Calculated properties

* Al9Co8Ti13 in R3m, (10-11) facet: r2SCAN (remark: on the first side of (10−11), N next to Ti, H to Co and Ti) energy barrier for NH3 dissociation from the molecularly adsorbed state (r²SCAN) 0.57 eV, r²SCAN co-adsorption energy of adjacent NH3 fragments -2.10 eV, energy of the NH3 dissociation transition state with the r2SCAN functional -0.759 eV
* Ti2MnOs in Fm-3m, (210) surface: r2SCAN surface energy σ 2.51 J m-2